formula	space group	system	theory	remark	energy of substitution [eV]
KRuO4	I41/a	Sr substituting for K, 1 in 4	PET-OMat-S (machine-learned potential)	-	-2.57
monoclinic Cd1 I3	C2	I-site Br (site 2 of 4), 1-in-36 replacement	optB88-vdW	doubtful: it includes the strain energy of another functional's geometry	0.06
tetragonal Au2 In3 Sb1	P-4m2	Au-site Cu, 1-in-8 replacement	SevenNet-l3i5 (machine-learned potential)	-	0.47
A15 Nb3Al	Pm-3n	Ru substituting for Nb, 1 in 24	HSE	doubtful: it includes the strain energy of another functional's geometry	-1.10